Relaxed structures from a DFT study of an adlayer of Cp on Rh(100)

They can include metastable forms and reference structures, such as a clean host or a free molecule. Learned potentials proposed many of the starting structures, and made any amorphous part.

A slab (C20H20Rh125), relaxed in rev-vdW-DF2 with the first 75 atoms held:
165
Lattice="13.4753 0 0 0 13.4753 0 0 0 25" pbc="T T F"
Rh 0 0 6
Rh 2.695 0 6
Rh 5.39 0 6
Rh 8.085 0 6
Rh 10.78 0 6
Rh 0 2.695 6
Rh 2.695 2.695 6
Rh 5.39 2.695 6
Rh 8.085 2.695 6
Rh 10.78 2.695 6
Rh 0 5.39 6
Rh 2.695 5.39 6
Rh 5.39 5.39 6
Rh 8.085 5.39 6
Rh 10.78 5.39 6
Rh 0 8.085 6
Rh 2.695 8.085 6
Rh 5.39 8.085 6
Rh 8.085 8.085 6
Rh 10.78 8.085 6
Rh 0 10.78 6
Rh 2.695 10.78 6
Rh 5.39 10.78 6
Rh 8.085 10.78 6
Rh 10.78 10.78 6
Rh 1.348 1.348 7.906
Rh 4.043 1.348 7.906
Rh 6.738 1.348 7.906
Rh 9.433 1.348 7.906
Rh 12.128 1.348 7.906
Rh 1.348 4.043 7.906
Rh 4.043 4.043 7.906
Rh 6.738 4.043 7.906
Rh 9.433 4.043 7.906
Rh 12.128 4.043 7.906
Rh 1.348 6.738 7.906
Rh 4.043 6.738 7.906
Rh 6.738 6.738 7.906
Rh 9.433 6.738 7.906
Rh 12.128 6.738 7.906
Rh 1.348 9.433 7.906
Rh 4.043 9.433 7.906
Rh 6.738 9.433 7.906
Rh 9.433 9.433 7.906
Rh 12.128 9.433 7.906
Rh 1.348 12.128 7.906
Rh 4.043 12.128 7.906
Rh 6.738 12.128 7.906
Rh 9.433 12.128 7.906
Rh 12.128 12.128 7.906
Rh 0 0 9.811
Rh 2.695 0 9.811
Rh 5.39 0 9.811
Rh 8.085 0 9.811
Rh 10.78 0 9.811
Rh 0 2.695 9.811
Rh 2.695 2.695 9.811
Rh 5.39 2.695 9.811
Rh 8.085 2.695 9.811
Rh 10.78 2.695 9.811
Rh 0 5.39 9.811
Rh 2.695 5.39 9.811
Rh 5.39 5.39 9.811
Rh 8.085 5.39 9.811
Rh 10.78 5.39 9.811
Rh 0 8.085 9.811
Rh 2.695 8.085 9.811
Rh 5.39 8.085 9.811
Rh 8.085 8.085 9.811
Rh 10.78 8.085 9.811
Rh 0 10.78 9.811
Rh 2.695 10.78 9.811
Rh 5.39 10.78 9.811
Rh 8.085 10.78 9.811
Rh 10.78 10.78 9.811
Rh 1.348 1.348 11.731
Rh 6.735 1.343 11.729
Rh 9.44 1.338 11.716
Rh 12.122 1.34 11.744
Rh 4.032 1.367 11.732
Rh 1.358 4.039 11.708
Rh 4.045 4.048 11.749
Rh 6.743 4.042 11.74
Rh 9.436 4.039 11.739
Rh 12.13 4.033 11.735
Rh 1.346 6.739 11.743
Rh 6.742 6.744 11.711
Rh 9.431 6.735 11.731
Rh 12.129 6.735 11.735
Rh 1.34 9.443 11.713
Rh 4.042 9.438 11.741
Rh 6.734 9.43 11.735
Rh 9.419 9.42 11.73
Rh 12.127 9.438 11.734
Rh 1.341 12.127 11.733
Rh 4.04 12.134 11.719
Rh 6.735 12.124 11.721
Rh 9.437 12.128 11.736
Rh 4.042 6.744 11.753
Rh 12.122 12.125 11.753
Rh 0.02 0.004 13.541
Rh 5.402 2.679 13.547
Rh 10.793 5.402 13.547
Rh 10.784 8.077 13.544
Rh 10.75 10.749 13.544
Rh 5.399 10.811 13.544
Rh 8.077 10.783 13.544
Rh 2.703 13.472 13.543
Rh 5.369 13.474 13.548
Rh 0.015 2.7 13.584
Rh 8.097 2.656 13.596
Rh 10.757 2.699 13.597
Rh 0.014 5.352 13.598
Rh 2.674 5.385 13.591
Rh 5.433 5.411 13.603
Rh 8.083 5.398 13.588
Rh 0.001 8.098 13.591
Rh 2.659 8.124 13.594
Rh 5.399 8.08 13.594
Rh 2.701 10.782 13.593
Rh 8.074 13.474 13.589
Rh 2.721 2.676 13.669
Rh 8.107 8.104 13.667
Rh 13.444 10.803 13.671
Rh 10.801 13.445 13.675
C 8.47 0.575 15.601
C 8.658 2.043 15.569
C 10.117 2.303 15.6
C 0.405 3.267 15.598
C 0.596 4.736 15.568
C 2.057 4.989 15.598
C 7.494 5.798 15.6
C 6.026 6.009 15.571
C 5.795 7.474 15.601
C 0.604 8.512 15.598
C 2.071 8.728 15.566
C 2.301 10.191 15.601
C 10.79 1.002 15.679
C 1.732 2.651 15.683
C 2.726 3.686 15.68
C 8.127 7.117 15.681
C 7.106 8.125 15.682
C 13.444 9.83 15.686
C 0.989 10.839 15.683
C 9.799 13.438 15.682
H 7.613 0.135 16.123
H 11.805 0.881 16.059
H 1.895 1.643 16.066
H 13.032 2.838 16.142
H 10.507 3.179 16.13
H 3.74 3.562 16.058
H 7.919 4.944 16.137
H 2.455 5.854 16.137
H 9.139 7.262 16.06
H 0.183 7.656 16.136
H 4.938 7.889 16.141
H 7.238 9.139 16.058
H 12.434 9.97 16.072
H 3.168 10.606 16.128
H 0.856 11.855 16.055
H 9.961 12.432 16.068
H 7.976 2.676 16.152
H 5.379 5.351 16.167
H 13.395 5.37 16.156
H 2.719 8.075 16.163

A slab (C20H20Rh125), relaxed in rev-vdW-DF2 with the first 75 atoms held:
165
Lattice="13.4753 0 0 0 13.4753 0 0 0 25" pbc="T T F"
Rh 0 0 6
Rh 2.695 0 6
Rh 5.39 0 6
Rh 8.085 0 6
Rh 10.78 0 6
Rh 0 2.695 6
Rh 2.695 2.695 6
Rh 5.39 2.695 6
Rh 8.085 2.695 6
Rh 10.78 2.695 6
Rh 0 5.39 6
Rh 2.695 5.39 6
Rh 5.39 5.39 6
Rh 8.085 5.39 6
Rh 10.78 5.39 6
Rh 0 8.085 6
Rh 2.695 8.085 6
Rh 5.39 8.085 6
Rh 8.085 8.085 6
Rh 10.78 8.085 6
Rh 0 10.78 6
Rh 2.695 10.78 6
Rh 5.39 10.78 6
Rh 8.085 10.78 6
Rh 10.78 10.78 6
Rh 1.348 1.348 7.906
Rh 4.043 1.348 7.906
Rh 6.738 1.348 7.906
Rh 9.433 1.348 7.906
Rh 12.128 1.348 7.906
Rh 1.348 4.043 7.906
Rh 4.043 4.043 7.906
Rh 6.738 4.043 7.906
Rh 9.433 4.043 7.906
Rh 12.128 4.043 7.906
Rh 1.348 6.738 7.906
Rh 4.043 6.738 7.906
Rh 6.738 6.738 7.906
Rh 9.433 6.738 7.906
Rh 12.128 6.738 7.906
Rh 1.348 9.433 7.906
Rh 4.043 9.433 7.906
Rh 6.738 9.433 7.906
Rh 9.433 9.433 7.906
Rh 12.128 9.433 7.906
Rh 1.348 12.128 7.906
Rh 4.043 12.128 7.906
Rh 6.738 12.128 7.906
Rh 9.433 12.128 7.906
Rh 12.128 12.128 7.906
Rh 0 0 9.811
Rh 2.695 0 9.811
Rh 5.39 0 9.811
Rh 8.085 0 9.811
Rh 10.78 0 9.811
Rh 0 2.695 9.811
Rh 2.695 2.695 9.811
Rh 5.39 2.695 9.811
Rh 8.085 2.695 9.811
Rh 10.78 2.695 9.811
Rh 0 5.39 9.811
Rh 2.695 5.39 9.811
Rh 5.39 5.39 9.811
Rh 8.085 5.39 9.811
Rh 10.78 5.39 9.811
Rh 0 8.085 9.811
Rh 2.695 8.085 9.811
Rh 5.39 8.085 9.811
Rh 8.085 8.085 9.811
Rh 10.78 8.085 9.811
Rh 0 10.78 9.811
Rh 2.695 10.78 9.811
Rh 5.39 10.78 9.811
Rh 8.085 10.78 9.811
Rh 10.78 10.78 9.811
Rh 1.343 1.345 11.737
Rh 4.041 1.343 11.736
Rh 6.745 1.349 11.734
Rh 9.442 1.354 11.741
Rh 1.347 4.042 11.72
Rh 4.047 4.043 11.723
Rh 6.743 4.043 11.737
Rh 9.444 4.034 11.712
Rh 12.126 4.039 11.739
Rh 1.349 6.743 11.728
Rh 4.047 6.746 11.711
Rh 6.734 6.737 11.747
Rh 9.436 6.739 11.729
Rh 12.128 6.737 11.724
Rh 1.346 9.433 11.741
Rh 9.411 9.444 11.732
Rh 12.122 9.432 11.722
Rh 1.337 12.136 11.711
Rh 4.042 12.126 11.744
Rh 6.741 12.115 11.709
Rh 9.432 12.125 11.73
Rh 12.128 12.133 11.733
Rh 12.131 1.352 11.755
Rh 4.041 9.431 11.76
Rh 6.718 9.419 11.76
Rh 0.032 2.725 13.546
Rh 2.701 2.703 13.549
Rh 5.373 2.689 13.543
Rh 0.009 5.396 13.549
Rh 8.109 8.075 13.545
Rh 10.781 8.107 13.549
Rh 13.45 8.07 13.543
Rh 10.781 10.771 13.542
Rh 10.776 13.454 13.541
Rh 8.082 2.719 13.591
Rh 2.705 5.396 13.591
Rh 5.368 5.375 13.588
Rh 8.126 5.373 13.594
Rh 10.78 5.402 13.592
Rh 2.683 8.06 13.599
Rh 2.653 10.816 13.593
Rh 5.392 10.813 13.598
Rh 13.473 10.772 13.59
Rh 2.682 13.472 13.594
Rh 5.431 13.473 13.594
Rh 8.083 13.462 13.577
Rh 13.452 0.026 13.671
Rh 10.807 2.672 13.673
Rh 5.405 8.075 13.674
Rh 8.104 10.759 13.673
C 8.49 3.333 15.596
C 8.708 4.799 15.57
C 10.171 5.028 15.605
C 4.734 5.716 15.599
C 3.271 5.939 15.575
C 3.047 7.401 15.603
C 0.58 11.166 15.6
C 2.047 11.377 15.568
C 5.769 11.491 15.597
C 2.282 12.841 15.601
C 6.075 12.94 15.564
C 7.55 13.077 15.595
C 0.973 0.018 15.687
C 9.81 2.697 15.678
C 10.819 3.719 15.683
C 5.379 7.029 15.671
C 4.36 8.045 15.672
C 7.043 10.773 15.681
C 8.116 11.726 15.683
C 13.425 12.486 15.682
H 5.465 0.167 16.147
H 8.01 0.433 16.14
H 0.845 1.03 16.07
H 9.961 1.689 16.067
H 7.628 2.918 16.131
H 11.834 3.585 16.058
H 5.153 4.846 16.117
H 2.607 5.273 16.141
H 10.588 5.899 16.121
H 6.386 7.17 16.065
H 2.18 7.817 16.129
H 4.5 9.046 16.076
H 7.128 9.754 16.058
H 0.154 10.305 16.126
H 4.886 11.141 16.142
H 9.113 11.528 16.078
H 12.412 12.632 16.058
H 3.144 13.254 16.134
H 8.049 5.453 16.156
H 2.686 10.711 16.163

A slab (C25H25Rh125), relaxed in rev-vdW-DF2 with the first 75 atoms held:
175
Lattice="13.4753 0 0 0 13.4753 0 0 0 25" pbc="T T F"
Rh 0 0 6
Rh 2.695 0 6
Rh 5.39 0 6
Rh 8.085 0 6
Rh 10.78 0 6
Rh 0 2.695 6
Rh 2.695 2.695 6
Rh 5.39 2.695 6
Rh 8.085 2.695 6
Rh 10.78 2.695 6
Rh 0 5.39 6
Rh 2.695 5.39 6
Rh 5.39 5.39 6
Rh 8.085 5.39 6
Rh 10.78 5.39 6
Rh 0 8.085 6
Rh 2.695 8.085 6
Rh 5.39 8.085 6
Rh 8.085 8.085 6
Rh 10.78 8.085 6
Rh 0 10.78 6
Rh 2.695 10.78 6
Rh 5.39 10.78 6
Rh 8.085 10.78 6
Rh 10.78 10.78 6
Rh 1.348 1.348 7.906
Rh 4.043 1.348 7.906
Rh 6.738 1.348 7.906
Rh 9.433 1.348 7.906
Rh 12.128 1.348 7.906
Rh 1.348 4.043 7.906
Rh 4.043 4.043 7.906
Rh 6.738 4.043 7.906
Rh 9.433 4.043 7.906
Rh 12.128 4.043 7.906
Rh 1.348 6.738 7.906
Rh 4.043 6.738 7.906
Rh 6.738 6.738 7.906
Rh 9.433 6.738 7.906
Rh 12.128 6.738 7.906
Rh 1.348 9.433 7.906
Rh 4.043 9.433 7.906
Rh 6.738 9.433 7.906
Rh 9.433 9.433 7.906
Rh 12.128 9.433 7.906
Rh 1.348 12.128 7.906
Rh 4.043 12.128 7.906
Rh 6.738 12.128 7.906
Rh 9.433 12.128 7.906
Rh 12.128 12.128 7.906
Rh 0 0 9.811
Rh 2.695 0 9.811
Rh 5.39 0 9.811
Rh 8.085 0 9.811
Rh 10.78 0 9.811
Rh 0 2.695 9.811
Rh 2.695 2.695 9.811
Rh 5.39 2.695 9.811
Rh 8.085 2.695 9.811
Rh 10.78 2.695 9.811
Rh 0 5.39 9.811
Rh 2.695 5.39 9.811
Rh 5.39 5.39 9.811
Rh 8.085 5.39 9.811
Rh 10.78 5.39 9.811
Rh 0 8.085 9.811
Rh 2.695 8.085 9.811
Rh 5.39 8.085 9.811
Rh 8.085 8.085 9.811
Rh 10.78 8.085 9.811
Rh 0 10.78 9.811
Rh 2.695 10.78 9.811
Rh 5.39 10.78 9.811
Rh 8.085 10.78 9.811
Rh 10.78 10.78 9.811
Rh 9.434 1.349 11.735
Rh 12.124 1.341 11.741
Rh 4.038 1.355 11.71
Rh 6.734 1.359 11.732
Rh 1.36 4.039 11.742
Rh 6.728 4.034 11.743
Rh 9.424 4.048 11.706
Rh 12.131 4.044 11.73
Rh 1.356 6.734 11.711
Rh 9.421 6.737 11.743
Rh 12.124 6.732 11.73
Rh 1.352 9.432 11.736
Rh 4.047 9.418 11.737
Rh 6.736 9.425 11.707
Rh 9.429 9.429 11.737
Rh 12.135 9.435 11.728
Rh 1.341 12.136 11.739
Rh 4.042 12.124 11.73
Rh 6.735 12.13 11.724
Rh 9.437 12.127 11.73
Rh 12.134 12.136 11.706
Rh 1.338 1.34 11.752
Rh 4.027 4.051 11.751
Rh 4.051 6.747 11.752
Rh 6.753 6.728 11.751
Rh 13.465 2.701 13.543
Rh 5.391 5.39 13.537
Rh 10.79 8.091 13.539
Rh 2.696 10.784 13.541
Rh 8.082 13.469 13.534
Rh 5.395 0.018 13.576
Rh 2.671 2.668 13.627
Rh 5.39 2.699 13.637
Rh 8.111 2.677 13.592
Rh 10.773 2.737 13.59
Rh 0.015 5.395 13.586
Rh 10.767 5.386 13.586
Rh 2.667 8.108 13.605
Rh 5.394 8.081 13.648
Rh 8.11 8.113 13.617
Rh 13.474 8.052 13.585
Rh 5.394 10.764 13.582
Rh 8.051 10.786 13.582
Rh 10.809 10.787 13.584
Rh 13.464 10.792 13.588
Rh 2.737 13.463 13.594
Rh 10.759 13.451 13.597
Rh 13.473 0.013 13.661
Rh 2.704 5.393 13.662
Rh 8.07 5.382 13.668
C 3.392 0.446 15.574
C 4.874 0.483 15.581
C 2.916 1.845 15.619
C 5.277 1.897 15.644
C 8.78 3 15.595
C 10.227 3.316 15.566
C 10.353 4.794 15.592
C 0.431 5.99 15.589
C 0.506 7.471 15.57
C 1.939 7.837 15.607
C 7.877 8.905 15.614
C 5.965 10.329 15.587
C 7.449 10.318 15.572
C 12.86 11.201 15.595
C 11.38 11.307 15.571
C 11.043 12.749 15.601
C 12.296 0.019 15.663
C 4.083 2.709 15.657
C 8.052 4.268 15.669
C 8.998 5.349 15.672
C 1.806 5.48 15.663
C 2.711 6.6 15.667
C 6.681 8.077 15.662
C 5.517 8.93 15.653
C 13.395 12.566 15.668
H 12.364 1.045 16.024
H 4.067 3.741 16.005
H 7.027 4.346 16.034
H 3.739 6.554 16.025
H 6.671 7.047 16.014
H 1.967 2.105 16.096
H 8.427 2.1 16.112
H 6.207 2.204 16.123
H 2.03 4.514 16.115
H 8.807 6.33 16.105
H 13.249 8.051 16.146
H 8.816 8.618 16.095
H 4.572 8.657 16.123
H 2.267 8.756 16.103
H 13.345 10.389 16.148
H 10.779 10.591 16.146
H 8 11.081 16.138
H 0.892 12.786 16.106
H 10.137 13.102 16.104
H 10.922 2.713 16.163
H 11.163 5.267 16.154
H 13.115 5.489 16.154
H 5.425 11.097 16.151
H 2.887 13.142 16.158
H 5.439 13.212 16.15

A slab (C25H25Rh125), relaxed in rev-vdW-DF2 with the first 75 atoms held:
175
Lattice="13.4753 0 0 0 13.4753 0 0 0 25" pbc="T T F"
Rh 0 0 6
Rh 2.695 0 6
Rh 5.39 0 6
Rh 8.085 0 6
Rh 10.78 0 6
Rh 0 2.695 6
Rh 2.695 2.695 6
Rh 5.39 2.695 6
Rh 8.085 2.695 6
Rh 10.78 2.695 6
Rh 0 5.39 6
Rh 2.695 5.39 6
Rh 5.39 5.39 6
Rh 8.085 5.39 6
Rh 10.78 5.39 6
Rh 0 8.085 6
Rh 2.695 8.085 6
Rh 5.39 8.085 6
Rh 8.085 8.085 6
Rh 10.78 8.085 6
Rh 0 10.78 6
Rh 2.695 10.78 6
Rh 5.39 10.78 6
Rh 8.085 10.78 6
Rh 10.78 10.78 6
Rh 1.348 1.348 7.906
Rh 4.043 1.348 7.906
Rh 6.738 1.348 7.906
Rh 9.433 1.348 7.906
Rh 12.128 1.348 7.906
Rh 1.348 4.043 7.906
Rh 4.043 4.043 7.906
Rh 6.738 4.043 7.906
Rh 9.433 4.043 7.906
Rh 12.128 4.043 7.906
Rh 1.348 6.738 7.906
Rh 4.043 6.738 7.906
Rh 6.738 6.738 7.906
Rh 9.433 6.738 7.906
Rh 12.128 6.738 7.906
Rh 1.348 9.433 7.906
Rh 4.043 9.433 7.906
Rh 6.738 9.433 7.906
Rh 9.433 9.433 7.906
Rh 12.128 9.433 7.906
Rh 1.348 12.128 7.906
Rh 4.043 12.128 7.906
Rh 6.738 12.128 7.906
Rh 9.433 12.128 7.906
Rh 12.128 12.128 7.906
Rh 0 0 9.811
Rh 2.695 0 9.811
Rh 5.39 0 9.811
Rh 8.085 0 9.811
Rh 10.78 0 9.811
Rh 0 2.695 9.811
Rh 2.695 2.695 9.811
Rh 5.39 2.695 9.811
Rh 8.085 2.695 9.811
Rh 10.78 2.695 9.811
Rh 0 5.39 9.811
Rh 2.695 5.39 9.811
Rh 5.39 5.39 9.811
Rh 8.085 5.39 9.811
Rh 10.78 5.39 9.811
Rh 0 8.085 9.811
Rh 2.695 8.085 9.811
Rh 5.39 8.085 9.811
Rh 8.085 8.085 9.811
Rh 10.78 8.085 9.811
Rh 0 10.78 9.811
Rh 2.695 10.78 9.811
Rh 5.39 10.78 9.811
Rh 8.085 10.78 9.811
Rh 10.78 10.78 9.811
Rh 9.428 1.348 11.736
Rh 12.12 1.346 11.729
Rh 1.35 1.351 11.736
Rh 4.045 1.357 11.708
Rh 6.732 1.359 11.736
Rh 1.356 4.044 11.742
Rh 12.131 4.05 11.731
Rh 4.027 4.051 11.75
Rh 9.425 4.05 11.711
Rh 1.354 6.731 11.706
Rh 4.048 6.742 11.741
Rh 9.415 6.748 11.749
Rh 12.124 6.736 11.731
Rh 1.346 9.431 11.734
Rh 4.045 9.422 11.728
Rh 6.746 9.424 11.71
Rh 12.132 9.438 11.739
Rh 1.344 12.129 11.73
Rh 4.047 12.128 11.725
Rh 6.74 12.131 11.73
Rh 9.44 12.121 11.739
Rh 12.123 12.121 11.707
Rh 6.727 4.031 11.752
Rh 6.754 6.727 11.752
Rh 9.442 9.444 11.755
Rh 13.465 2.689 13.541
Rh 5.388 5.39 13.537
Rh 10.791 8.083 13.543
Rh 2.698 10.786 13.533
Rh 8.084 13.473 13.54
Rh 5.384 0.013 13.582
Rh 2.67 2.665 13.608
Rh 8.113 2.675 13.6
Rh 10.78 2.728 13.585
Rh 0.015 5.397 13.589
Rh 10.768 5.387 13.588
Rh 0.01 8.047 13.591
Rh 2.67 8.104 13.589
Rh 5.39 8.087 13.614
Rh 8.107 8.107 13.65
Rh 0.019 10.805 13.594
Rh 5.388 10.758 13.574
Rh 8.046 10.796 13.595
Rh 2.728 13.472 13.583
Rh 10.79 13.465 13.591
Rh 13.446 13.468 13.585
Rh 5.384 2.702 13.658
Rh 2.712 5.398 13.667
Rh 8.071 5.383 13.669
Rh 10.784 10.767 13.667
C 4.804 0.427 15.591
C 3.322 0.485 15.57
C 2.939 1.912 15.606
C 8.817 2.976 15.601
C 10.26 3.304 15.568
C 10.375 4.78 15.592
C 0.433 6 15.593
C 0.57 7.477 15.567
C 2.019 7.782 15.596
C 5.581 8.829 15.621
C 7.934 9.015 15.645
C 5.908 10.265 15.572
C 7.385 10.382 15.583
C 13.19 11.479 15.6
C 12.888 12.929 15.571
C 11.413 13.072 15.598
C 5.296 1.81 15.664
C 4.165 2.7 15.666
C 8.078 4.237 15.67
C 9.017 5.326 15.669
C 1.784 5.434 15.674
C 2.737 6.509 15.669
C 6.827 8.087 15.662
C 11.915 10.765 15.668
C 10.843 11.723 15.673
H 4.202 3.729 16.023
H 7.054 4.308 16.038
H 3.761 6.421 16.032
H 6.883 7.061 16.02
H 11.823 9.744 16.035
H 0.032 0.154 16.147
H 10.949 0.424 16.145
H 6.257 2.054 16.115
H 8.47 2.071 16.111
H 2.015 2.226 16.102
H 10.973 2.705 16.149
H 1.97 4.451 16.103
H 8.827 6.306 16.106
H 4.68 8.473 16.124
H 2.383 8.678 16.111
H 8.909 8.803 16.092
H 5.297 10.972 16.147
H 0.608 11.104 16.11
H 7.844 11.201 16.15
H 9.861 11.532 16.101
H 5.318 13.113 16.149
H 2.746 13.22 16.14
H 11.179 5.26 16.155
H 13.097 5.535 16.16
H 13.354 8.086 16.164

A slab (C25H25Rh125), relaxed in rev-vdW-DF2 with the first 75 atoms held:
175
Lattice="13.4753 0 0 0 13.4753 0 0 0 25" pbc="T T F"
Rh 0 0 6
Rh 2.695 0 6
Rh 5.39 0 6
Rh 8.085 0 6
Rh 10.78 0 6
Rh 0 2.695 6
Rh 2.695 2.695 6
Rh 5.39 2.695 6
Rh 8.085 2.695 6
Rh 10.78 2.695 6
Rh 0 5.39 6
Rh 2.695 5.39 6
Rh 5.39 5.39 6
Rh 8.085 5.39 6
Rh 10.78 5.39 6
Rh 0 8.085 6
Rh 2.695 8.085 6
Rh 5.39 8.085 6
Rh 8.085 8.085 6
Rh 10.78 8.085 6
Rh 0 10.78 6
Rh 2.695 10.78 6
Rh 5.39 10.78 6
Rh 8.085 10.78 6
Rh 10.78 10.78 6
Rh 1.348 1.348 7.906
Rh 4.043 1.348 7.906
Rh 6.738 1.348 7.906
Rh 9.433 1.348 7.906
Rh 12.128 1.348 7.906
Rh 1.348 4.043 7.906
Rh 4.043 4.043 7.906
Rh 6.738 4.043 7.906
Rh 9.433 4.043 7.906
Rh 12.128 4.043 7.906
Rh 1.348 6.738 7.906
Rh 4.043 6.738 7.906
Rh 6.738 6.738 7.906
Rh 9.433 6.738 7.906
Rh 12.128 6.738 7.906
Rh 1.348 9.433 7.906
Rh 4.043 9.433 7.906
Rh 6.738 9.433 7.906
Rh 9.433 9.433 7.906
Rh 12.128 9.433 7.906
Rh 1.348 12.128 7.906
Rh 4.043 12.128 7.906
Rh 6.738 12.128 7.906
Rh 9.433 12.128 7.906
Rh 12.128 12.128 7.906
Rh 0 0 9.811
Rh 2.695 0 9.811
Rh 5.39 0 9.811
Rh 8.085 0 9.811
Rh 10.78 0 9.811
Rh 0 2.695 9.811
Rh 2.695 2.695 9.811
Rh 5.39 2.695 9.811
Rh 8.085 2.695 9.811
Rh 10.78 2.695 9.811
Rh 0 5.39 9.811
Rh 2.695 5.39 9.811
Rh 5.39 5.39 9.811
Rh 8.085 5.39 9.811
Rh 10.78 5.39 9.811
Rh 0 8.085 9.811
Rh 2.695 8.085 9.811
Rh 5.39 8.085 9.811
Rh 8.085 8.085 9.811
Rh 10.78 8.085 9.811
Rh 0 10.78 9.811
Rh 2.695 10.78 9.811
Rh 5.39 10.78 9.811
Rh 8.085 10.78 9.811
Rh 10.78 10.78 9.811
Rh 4.039 1.341 11.738
Rh 1.345 1.351 11.734
Rh 9.432 1.355 11.71
Rh 12.125 1.357 11.735
Rh 1.338 4.048 11.706
Rh 4.045 4.044 11.728
Rh 6.748 4.041 11.737
Rh 12.117 4.03 11.748
Rh 9.42 4.052 11.747
Rh 1.339 6.735 11.739
Rh 4.04 6.734 11.73
Rh 6.746 6.736 11.71
Rh 1.346 9.428 11.735
Rh 4.052 9.435 11.73
Rh 6.742 9.432 11.74
Rh 9.435 9.42 11.74
Rh 12.124 9.424 11.709
Rh 1.35 12.126 11.728
Rh 4.05 12.134 11.707
Rh 6.732 12.133 11.741
Rh 9.433 12.125 11.732
Rh 12.122 12.129 11.727
Rh 6.727 1.335 11.751
Rh 12.142 6.727 11.751
Rh 9.444 6.752 11.752
Rh 5.382 2.699 13.54
Rh 10.781 5.39 13.536
Rh 2.704 8.09 13.54
Rh 8.087 10.786 13.543
Rh 0.002 13.467 13.536
Rh 10.784 0.018 13.581
Rh 0.029 2.674 13.6
Rh 2.693 2.734 13.586
Rh 8.066 2.665 13.605
Rh 2.681 5.386 13.584
Rh 5.407 5.391 13.583
Rh 8.091 5.391 13.649
Rh 5.386 8.049 13.589
Rh 0.024 8.114 13.602
Rh 8.06 8.108 13.615
Rh 2.721 10.791 13.583
Rh 5.38 10.786 13.597
Rh 10.785 10.767 13.586
Rh 13.442 10.781 13.584
Rh 2.68 13.45 13.588
Rh 8.13 13.473 13.598
Rh 5.386 0.018 13.668
Rh 10.778 2.708 13.658
Rh 13.465 5.384 13.663
Rh 10.789 8.076 13.663
C 8.764 0.52 15.569
C 10.245 0.464 15.587
C 8.377 1.949 15.604
C 0.748 2.966 15.6
C 2.182 3.326 15.568
C 2.263 4.807 15.591
C 5.852 5.953 15.586
C 5.87 7.436 15.573
C 7.285 7.857 15.614
C 13.215 8.84 15.602
C 12.857 10.274 15.569
C 11.377 10.356 15.592
C 4.715 11.132 15.603
C 3.251 11.349 15.57
C 3.023 12.814 15.594
C 10.735 1.846 15.666
C 9.606 2.736 15.668
C 13.456 4.207 15.667
C 0.89 5.321 15.668
C 7.248 5.497 15.654
C 8.106 6.655 15.664
C 11.974 8.073 15.668
C 10.861 8.984 15.667
C 5.353 12.446 15.674
C 4.337 13.462 15.666
H 9.642 3.766 16.02
H 12.428 4.259 16.026
H 9.137 6.64 16.012
H 11.922 7.046 16.028
H 4.479 0.995 16.055
H 0.421 2.051 16.105
H 11.698 2.088 16.114
H 7.459 2.262 16.113
H 7.515 4.549 16.12
H 0.664 6.289 16.113
H 5.111 7.982 16.148
H 0.656 8.51 16.104
H 7.58 8.793 16.1
H 9.891 8.763 16.113
H 5.138 10.276 16.137
H 2.593 10.685 16.146
H 13.445 11.002 16.142
H 6.354 12.583 16.075
H 2.156 13.23 16.12
H 2.903 2.742 16.154
H 3.059 5.306 16.153
H 5.085 5.418 16.157
H 10.877 11.152 16.154
H 10.757 13.156 16.155
H 8.212 13.266 16.175
